formula & symmetry & functional & result \\
\hline
Sc$_2$Cu$_2$Sr$_3$O$_5$Te$_2$ & I4/mmm & hybrid DFT (HSE06) & theoretical direct gap E$_g$^dir 2.85 eV; theoretical band gap including spin-orbit coupling 2.56 eV \\
Cu$_6$Te$_3$S & R3c & r2SCAN+rVV10 & enthalpy of formation -0.07 eV/atom \\